Relaxed structures from a DFT study of interstitial Ag at the 30° Shockley partial in Ge (Fd-3m)

They can include metastable forms and reference structures, such as a clean host or a free molecule. Learned potentials proposed many of the starting structures, and made any amorphous part.

The defect in the perfect supercell (AgGe576, charge -1), relaxed in r2SCAN:
577
Lattice="20.8635 -19.6703 0 20.8635 19.6703 0 0 0 16.0607" pbc="T T T"
Ge 20.861 -19.666 0.001
Ge 20.862 -17.205 0.001
Ge 23.179 -16.39 0.001
Ge 16.229 -13.917 0.002
Ge 23.18 -13.931 0.002
Ge 18.548 -13.102 0
Ge 25.497 -13.114 0.001
Ge 25.491 -10.653 0.007
Ge 11.59 -10.645 0
Ge 18.548 -10.647 0.001
Ge 13.909 -9.828 0
Ge 20.866 -9.831 0
Ge 27.804 -9.836 0.003
Ge 13.909 -7.372 0
Ge 20.868 -7.374 -0.001
Ge 27.821 -7.369 0.005
Ge 9.269 -6.552 -0.001
Ge 16.229 -6.555 0
Ge 23.186 -6.554 0
Ge 9.27 -4.096 -0.001
Ge 16.23 -4.099 0
Ge 23.189 -4.096 0
Ge 4.628 -3.278 -0.001
Ge 11.589 -3.279 0
Ge 18.55 -3.283 0
Ge 25.507 -3.276 -0.001
Ge 32.443 -3.148 0.02
Ge 4.63 -0.821 -0.001
Ge 11.59 -0.823 0
Ge 18.55 -0.826 -0.001
Ge 25.506 -0.816 -0.001
Ge 32.426 -0.722 0.047
Ge 6.948 -0.006 0
Ge 13.91 -0.007 0
Ge 20.867 -0.001 -0.001
Ge 27.823 0.008 -0.001
Ge 34.77 0.031 -0.001
Ge 6.948 2.45 0
Ge 13.91 2.449 -0.001
Ge 20.866 2.457 -0.001
Ge 27.819 2.467 0
Ge 34.774 2.484 0.005
Ge 9.267 3.264 0.001
Ge 16.232 3.26 0.002
Ge 23.183 3.28 -0.001
Ge 30.132 3.302 0.002
Ge 37.093 3.3 0.001
Ge 9.264 5.718 -0.001
Ge 16.232 5.713 0.005
Ge 23.181 5.739 -0.002
Ge 30.132 5.756 0
Ge 11.585 6.528 0.009
Ge 18.544 6.552 0.001
Ge 25.498 6.562 -0.001
Ge 32.453 6.569 0
Ge 11.587 8.981 0.006
Ge 18.544 9.011 0.001
Ge 25.497 9.021 -0.002
Ge 20.86 9.836 -0.001
Ge 27.814 9.845 -0.001
Ge 13.936 12.259 0.039
Ge 27.814 12.301 -0.001
Ge 23.174 13.115 -0.001
Ge 23.174 15.573 -0.002
Ge 13.96 9.761 0.084
Ge 19.701 -16.387 2.008
Ge 19.703 -13.929 2.008
Ge 26.658 -13.934 2.008
Ge 15.068 -13.1 2.009
Ge 22.02 -13.111 2.009
Ge 22.018 -10.653 2.011
Ge 28.973 -10.657 2.006
Ge 15.068 -10.644 2.009
Ge 10.43 -9.827 2.007
Ge 17.387 -9.829 2.008
Ge 24.333 -9.833 2.012
Ge 10.43 -7.37 2.007
Ge 17.389 -7.373 2.007
Ge 24.338 -7.374 2.011
Ge 31.299 -7.384 2.002
Ge 12.749 -6.553 2.007
Ge 19.708 -6.558 2.007
Ge 26.655 -6.555 2.009
Ge 33.614 -6.554 2
Ge 5.79 -4.093 2.006
Ge 12.75 -4.097 2.007
Ge 19.711 -4.102 2.006
Ge 26.668 -4.094 2.007
Ge 33.605 -4.082 1.983
Ge 8.109 -3.277 2.007
Ge 15.07 -3.281 2.007
Ge 22.028 -3.279 2.007
Ge 28.988 -3.272 1.999
Ge 35.925 -3.271 2.001
Ge 1.157 -0.817 2.008
Ge 8.111 -0.821 2.008
Ge 15.07 -0.825 2.007
Ge 22.027 -0.82 2.006
Ge 28.979 -0.808 2.011
Ge 35.925 -0.81 2.003
Ge 3.474 0.002 2.008
Ge 10.43 -0.005 2.008
Ge 17.391 -0.011 2.008
Ge 24.345 0.002 2.006
Ge 38.245 0.007 2.005
Ge 31.275 0.075 2.04
Ge 17.392 2.444 2.009
Ge 3.476 2.46 2.008
Ge 10.431 2.451 2.008
Ge 24.343 2.461 2.006
Ge 31.28 2.517 2.03
Ge 38.247 2.466 2.007
Ge 5.793 3.278 2.008
Ge 12.753 3.262 2.011
Ge 19.706 3.274 2.007
Ge 26.659 3.286 2.007
Ge 33.611 3.301 2.011
Ge 12.756 5.716 2.013
Ge 19.706 5.733 2.006
Ge 26.658 5.744 2.007
Ge 33.612 5.755 2.01
Ge 15.088 6.497 2.036
Ge 8.112 6.554 2.006
Ge 22.022 6.558 2.006
Ge 28.973 6.572 2.008
Ge 22.023 9.017 2.006
Ge 28.974 9.028 2.006
Ge 10.431 9.822 2.008
Ge 17.397 9.833 2.016
Ge 24.339 9.84 2.006
Ge 17.389 12.299 2.004
Ge 24.336 12.298 2.006
Ge 19.706 13.115 2.011
Ge 26.653 13.121 2.006
Ge 19.696 15.576 2.002
Ge 22.015 16.395 2.006
Ge 15.111 8.937 2.07
Ge 20.858 -19.667 4.014
Ge 20.861 -17.209 4.015
Ge 23.179 -16.39 4.015
Ge 16.224 -13.927 4.016
Ge 23.181 -13.931 4.016
Ge 18.543 -13.11 4.016
Ge 25.499 -13.112 4.015
Ge 18.542 -10.652 4.016
Ge 25.5 -10.653 4.016
Ge 11.588 -10.643 4.016
Ge 13.907 -9.827 4.016
Ge 20.86 -9.834 4.017
Ge 27.818 -9.834 4.014
Ge 13.908 -7.372 4.015
Ge 20.863 -7.376 4.017
Ge 27.822 -7.374 4.013
Ge 9.27 -6.551 4.014
Ge 16.227 -6.556 4.014
Ge 23.18 -6.555 4.018
Ge 30.142 -6.557 4.009
Ge 9.271 -4.095 4.015
Ge 16.23 -4.101 4.014
Ge 23.187 -4.097 4.015
Ge 30.141 -4.094 4.01
Ge 37.083 -4.094 4.01
Ge 4.631 -3.274 4.015
Ge 11.59 -3.279 4.015
Ge 18.551 -3.288 4.013
Ge 25.506 -3.276 4.014
Ge 32.458 -3.271 4.005
Ge 4.635 -0.816 4.015
Ge 11.591 -0.823 4.015
Ge 18.553 -0.834 4.011
Ge 25.501 -0.816 4.016
Ge 32.448 -0.806 4.014
Ge 39.403 -0.816 4.013
Ge 6.953 0.002 4.015
Ge 13.912 -0.01 4.016
Ge 20.867 -0.003 4.014
Ge 27.817 0.006 4.016
Ge 34.768 0.008 4.013
Ge 13.914 2.445 4.018
Ge 6.955 2.46 4.015
Ge 20.867 2.455 4.013
Ge 27.816 2.468 4.017
Ge 34.768 2.468 4.015
Ge 16.239 3.246 4.027
Ge 9.274 3.278 4.015
Ge 23.183 3.28 4.013
Ge 30.123 3.318 4.031
Ge 37.087 3.285 4.015
Ge 9.275 5.737 4.014
Ge 16.244 5.696 4.034
Ge 23.183 5.738 4.012
Ge 30.126 5.769 4.025
Ge 11.596 6.552 4.015
Ge 18.55 6.553 4.016
Ge 25.499 6.563 4.013
Ge 32.45 6.572 4.017
Ge 11.596 9.012 4.016
Ge 18.557 9.015 4.018
Ge 25.501 9.022 4.012
Ge 13.915 9.833 4.017
Ge 20.872 9.837 4.018
Ge 27.814 9.85 4.011
Ge 13.903 12.3 4.01
Ge 20.867 12.297 4.016
Ge 27.814 12.305 4.012
Ge 16.224 13.115 4.01
Ge 23.183 13.118 4.017
Ge 23.177 15.576 4.014
Ge 18.539 16.395 4.013
Ge 19.701 -16.389 6.022
Ge 19.703 -13.93 6.022
Ge 26.66 -13.931 6.022
Ge 15.065 -13.107 6.022
Ge 22.021 -13.112 6.023
Ge 22.022 -10.653 6.023
Ge 28.98 -10.653 6.022
Ge 15.065 -10.649 6.022
Ge 10.428 -9.823 6.022
Ge 17.382 -9.832 6.023
Ge 24.34 -9.834 6.023
Ge 10.43 -7.368 6.022
Ge 17.384 -7.375 6.023
Ge 24.344 -7.375 6.023
Ge 31.297 -7.374 6.022
Ge 12.748 -6.553 6.022
Ge 19.702 -6.559 6.023
Ge 26.663 -6.556 6.023
Ge 33.617 -6.556 6.022
Ge 5.792 -4.092 6.022
Ge 12.75 -4.098 6.022
Ge 19.709 -4.102 6.023
Ge 26.665 -4.096 6.022
Ge 33.607 -4.092 6.022
Ge 8.111 -3.275 6.022
Ge 15.07 -3.285 6.022
Ge 22.027 -3.279 6.023
Ge 28.984 -3.278 6.022
Ge 35.927 -3.275 6.021
Ge 1.155 -0.817 6.022
Ge 8.113 -0.818 6.022
Ge 15.073 -0.83 6.022
Ge 22.024 -0.821 6.022
Ge 28.978 -0.816 6.022
Ge 35.925 -0.815 6.022
Ge 3.473 0.003 6.022
Ge 10.432 -0.001 6.022
Ge 17.397 -0.028 6.022
Ge 24.34 0.003 6.022
Ge 31.294 0.011 6.022
Ge 38.244 0.004 6.022
Ge 17.403 2.421 6.021
Ge 3.476 2.461 6.022
Ge 10.433 2.457 6.022
Ge 24.34 2.462 6.022
Ge 31.29 2.473 6.022
Ge 38.246 2.463 6.022
Ge 5.795 3.28 6.022
Ge 12.754 3.271 6.022
Ge 19.71 3.272 6.021
Ge 26.655 3.287 6.022
Ge 33.609 3.289 6.022
Ge 12.754 5.729 6.022
Ge 19.712 5.732 6.02
Ge 26.656 5.746 6.022
Ge 33.609 5.747 6.022
Ge 15.073 6.548 6.02
Ge 8.116 6.558 6.022
Ge 22.027 6.557 6.021
Ge 28.965 6.59 6.023
Ge 15.068 9.013 6.019
Ge 22.034 9.016 6.021
Ge 28.97 9.041 6.022
Ge 10.437 9.835 6.022
Ge 17.388 9.835 6.019
Ge 24.347 9.841 6.022
Ge 17.382 12.296 6.02
Ge 24.344 12.299 6.022
Ge 19.701 13.116 6.021
Ge 26.659 13.122 6.022
Ge 19.698 15.576 6.022
Ge 22.017 16.395 6.022
Ge 20.858 -19.667 8.03
Ge 20.861 -17.209 8.03
Ge 23.179 -16.39 8.03
Ge 16.225 -13.927 8.029
Ge 23.181 -13.931 8.03
Ge 18.543 -13.11 8.03
Ge 25.499 -13.112 8.03
Ge 18.543 -10.652 8.029
Ge 25.5 -10.653 8.029
Ge 11.588 -10.643 8.029
Ge 13.907 -9.827 8.03
Ge 20.86 -9.834 8.028
Ge 27.819 -9.834 8.031
Ge 13.908 -7.371 8.03
Ge 20.863 -7.376 8.028
Ge 27.822 -7.374 8.032
Ge 9.271 -6.551 8.031
Ge 16.227 -6.556 8.031
Ge 23.18 -6.555 8.028
Ge 30.142 -6.558 8.035
Ge 9.27 -4.095 8.03
Ge 16.23 -4.1 8.031
Ge 23.187 -4.097 8.03
Ge 30.141 -4.095 8.034
Ge 37.083 -4.094 8.033
Ge 4.631 -3.274 8.03
Ge 11.59 -3.279 8.03
Ge 18.551 -3.288 8.032
Ge 25.506 -3.276 8.031
Ge 32.458 -3.27 8.039
Ge 4.634 -0.816 8.029
Ge 11.591 -0.823 8.029
Ge 18.552 -0.833 8.033
Ge 25.501 -0.817 8.028
Ge 32.448 -0.805 8.031
Ge 39.403 -0.816 8.031
Ge 6.953 0.002 8.029
Ge 13.912 -0.011 8.028
Ge 20.867 -0.003 8.031
Ge 27.817 0.007 8.028
Ge 34.768 0.009 8.031
Ge 13.914 2.444 8.026
Ge 6.955 2.46 8.03
Ge 20.867 2.455 8.03
Ge 27.816 2.468 8.027
Ge 34.768 2.468 8.03
Ge 16.239 3.244 8.016
Ge 9.274 3.278 8.03
Ge 23.183 3.28 8.031
Ge 30.124 3.317 8.014
Ge 37.087 3.285 8.03
Ge 9.275 5.736 8.03
Ge 16.244 5.694 8.005
Ge 23.183 5.739 8.03
Ge 30.127 5.768 8.021
Ge 11.596 6.552 8.029
Ge 18.55 6.552 8.025
Ge 25.498 6.563 8.03
Ge 32.45 6.572 8.028
Ge 11.597 9.012 8.029
Ge 18.559 9.014 8.021
Ge 25.501 9.022 8.031
Ge 13.916 9.831 8.021
Ge 20.873 9.836 8.023
Ge 27.815 9.85 8.033
Ge 13.905 12.299 8.031
Ge 20.866 12.297 8.026
Ge 27.815 12.305 8.032
Ge 16.225 13.115 8.03
Ge 23.182 13.118 8.027
Ge 23.177 15.576 8.03
Ge 18.538 16.394 8.03
Ge 19.702 -16.387 10.037
Ge 19.703 -13.929 10.037
Ge 26.658 -13.934 10.037
Ge 15.068 -13.1 10.036
Ge 22.02 -13.111 10.036
Ge 22.018 -10.653 10.034
Ge 28.976 -10.657 10.039
Ge 15.068 -10.645 10.037
Ge 10.43 -9.827 10.038
Ge 17.387 -9.829 10.037
Ge 24.333 -9.833 10.033
Ge 10.43 -7.37 10.038
Ge 17.389 -7.373 10.038
Ge 24.338 -7.374 10.034
Ge 31.3 -7.384 10.042
Ge 12.749 -6.554 10.038
Ge 19.708 -6.558 10.039
Ge 26.655 -6.555 10.036
Ge 33.615 -6.553 10.039
Ge 5.79 -4.093 10.038
Ge 12.75 -4.097 10.038
Ge 19.711 -4.102 10.039
Ge 26.668 -4.094 10.038
Ge 8.109 -3.278 10.037
Ge 15.07 -3.282 10.038
Ge 22.028 -3.278 10.038
Ge 28.989 -3.272 10.045
Ge 35.925 -3.271 10.042
Ge 1.157 -0.816 10.037
Ge 8.111 -0.821 10.037
Ge 15.07 -0.825 10.038
Ge 22.027 -0.82 10.038
Ge 28.979 -0.807 10.033
Ge 35.925 -0.809 10.041
Ge 3.474 0.002 10.036
Ge 10.43 -0.006 10.036
Ge 17.391 -0.011 10.037
Ge 24.345 0.002 10.038
Ge 38.245 0.007 10.039
Ge 31.275 0.074 10.005
Ge 10.431 2.45 10.036
Ge 17.392 2.444 10.034
Ge 3.476 2.46 10.037
Ge 24.343 2.461 10.037
Ge 31.28 2.516 10.016
Ge 38.247 2.466 10.038
Ge 5.793 3.278 10.037
Ge 12.752 3.261 10.033
Ge 19.706 3.274 10.036
Ge 26.659 3.285 10.037
Ge 33.61 3.301 10.033
Ge 12.755 5.714 10.03
Ge 19.706 5.733 10.035
Ge 26.658 5.744 10.037
Ge 33.612 5.755 10.034
Ge 15.089 6.491 10.005
Ge 8.113 6.554 10.038
Ge 22.022 6.558 10.036
Ge 28.973 6.572 10.037
Ge 15.115 8.929 9.963
Ge 22.023 9.017 10.036
Ge 28.974 9.028 10.038
Ge 10.434 9.822 10.038
Ge 17.399 9.831 10.023
Ge 24.339 9.84 10.037
Ge 17.389 12.298 10.037
Ge 24.337 12.298 10.037
Ge 19.706 13.114 10.032
Ge 26.653 13.121 10.039
Ge 19.696 15.576 10.041
Ge 22.015 16.395 10.038
Ge 33.605 -4.081 10.061
Ge 13.966 9.752 11.948
Ge 20.86 -19.666 12.043
Ge 20.862 -17.205 12.044
Ge 23.179 -16.39 12.043
Ge 16.229 -13.916 12.043
Ge 23.18 -13.931 12.043
Ge 18.548 -13.102 12.045
Ge 25.497 -13.114 12.043
Ge 25.492 -10.652 12.038
Ge 11.59 -10.645 12.045
Ge 18.548 -10.646 12.045
Ge 13.909 -9.828 12.045
Ge 20.866 -9.831 12.045
Ge 27.805 -9.836 12.041
Ge 13.909 -7.372 12.045
Ge 20.869 -7.374 12.046
Ge 27.82 -7.37 12.04
Ge 9.27 -6.552 12.045
Ge 16.229 -6.556 12.046
Ge 23.186 -6.554 12.046
Ge 30.137 -6.553 12.043
Ge 9.27 -4.096 12.045
Ge 16.23 -4.099 12.045
Ge 23.189 -4.096 12.045
Ge 4.628 -3.278 12.045
Ge 11.589 -3.279 12.045
Ge 18.55 -3.283 12.046
Ge 25.507 -3.275 12.046
Ge 32.443 -3.148 12.024
Ge 4.629 -0.821 12.045
Ge 11.59 -0.823 12.045
Ge 18.55 -0.826 12.045
Ge 25.506 -0.816 12.045
Ge 39.407 -0.809 12.047
Ge 32.427 -0.722 11.999
Ge 6.948 -0.006 12.044
Ge 13.91 -0.007 12.045
Ge 20.867 -0.001 12.045
Ge 27.823 0.008 12.045
Ge 34.771 0.032 12.045
Ge 6.947 2.449 12.045
Ge 13.91 2.449 12.045
Ge 20.866 2.457 12.045
Ge 27.819 2.467 12.044
Ge 34.774 2.484 12.04
Ge 9.266 3.264 12.044
Ge 16.232 3.26 12.042
Ge 23.183 3.28 12.045
Ge 30.132 3.302 12.043
Ge 37.093 3.3 12.044
Ge 9.264 5.717 12.045
Ge 16.232 5.713 12.038
Ge 23.181 5.739 12.044
Ge 30.132 5.756 12.045
Ge 11.586 6.526 12.036
Ge 18.544 6.551 12.041
Ge 25.498 6.562 12.045
Ge 32.453 6.569 12.045
Ge 11.59 8.977 12.039
Ge 18.544 9.011 12.039
Ge 25.497 9.021 12.045
Ge 20.86 9.835 12.042
Ge 27.814 9.845 12.045
Ge 13.938 12.25 11.995
Ge 20.858 12.295 12.045
Ge 27.814 12.302 12.045
Ge 16.226 13.115 12.042
Ge 23.175 13.115 12.045
Ge 23.174 15.573 12.045
Ge 18.528 16.397 12.047
Ge 30.163 -4.081 12.051
Ge 37.068 -4.083 12.062
Ge 31.245 -7.411 14.049
Ge 15.073 8.976 14.049
Ge 12.754 11.21 14.043
Ge 19.723 -16.358 14.053
Ge 26.63 -13.969 14.053
Ge 19.717 -13.908 14.053
Ge 15.068 -13.103 14.053
Ge 22.032 -13.098 14.053
Ge 28.895 -10.73 14.052
Ge 15.069 -10.646 14.053
Ge 22.03 -10.644 14.053
Ge 31.193 -9.908 14.052
Ge 10.43 -9.827 14.053
Ge 17.387 -9.83 14.053
Ge 24.346 -9.828 14.053
Ge 10.43 -7.37 14.053
Ge 17.389 -7.373 14.053
Ge 24.349 -7.37 14.053
Ge 12.749 -6.553 14.053
Ge 19.708 -6.557 14.053
Ge 26.667 -6.552 14.053
Ag 33.611 -6.07 14.055
Ge 5.79 -4.095 14.053
Ge 12.75 -4.097 14.053
Ge 19.71 -4.1 14.053
Ge 26.67 -4.093 14.053
Ge 33.611 -3.713 14.052
Ge 8.109 -3.278 14.053
Ge 15.069 -3.281 14.053
Ge 22.028 -3.278 14.053
Ge 28.988 -3.269 14.053
Ge 35.952 -3.15 14.052
Ge 1.148 -0.825 14.052
Ge 8.11 -0.821 14.053
Ge 15.07 -0.824 14.053
Ge 22.027 -0.82 14.053
Ge 28.985 -0.808 14.053
Ge 35.982 -0.724 14.052
Ge 3.464 -0.01 14.053
Ge 10.429 -0.005 14.053
Ge 17.39 -0.009 14.053
Ge 24.345 0.003 14.053
Ge 31.297 0.033 14.053
Ge 38.286 0.072 14.053
Ge 3.461 2.444 14.053
Ge 17.39 2.447 14.052
Ge 10.431 2.451 14.053
Ge 24.343 2.461 14.052
Ge 31.289 2.485 14.053
Ge 38.274 2.513 14.053
Ge 5.775 3.252 14.053
Ge 12.75 3.27 14.053
Ge 19.706 3.276 14.052
Ge 26.66 3.286 14.052
Ge 33.612 3.295 14.053
Ge 12.75 5.724 14.053
Ge 19.703 5.735 14.051
Ge 26.658 5.744 14.052
Ge 33.613 5.75 14.053
Ge 8.076 6.501 14.052
Ge 15.079 6.524 14.052
Ge 22.02 6.558 14.052
Ge 28.973 6.573 14.053
Ge 22.019 9.017 14.051
Ge 28.973 9.028 14.053
Ge 17.383 9.82 14.05
Ge 24.337 9.839 14.052
Ge 17.376 12.283 14.05
Ge 24.336 12.297 14.052
Ge 19.691 13.111 14.052
Ge 26.654 13.118 14.053
Ge 19.69 15.571 14.052
Ge 22.009 16.388 14.052
Ge 37.068 -4.082 16.041
Ge 30.139 -6.554 16.058
Ge 30.163 -4.082 16.054
Ge 39.407 -0.809 16.058
Ge 20.857 12.295 16.059
Ge 16.226 13.117 16.059
Ge 18.528 16.397 16.057
